First-principles data

GW (G0W0 from r²SCAN) gives Bi3InO6 in R-3 a calculated direct gap Eg^dir of 3.73 eV, a quasiparticle renormalization factor Z at the VBM of 0.76, a Z_CBM of 0.81, a calculated energy gap including spin-orbit interaction of 3.43 eV and a calculated spin-orbit-corrected direct band-gap energy of 3.45 eV.